First-principles data

At the GGA-PBE level, ZnSnO3 (space group R3c) shows a formation energy of -1.52 eV per atom.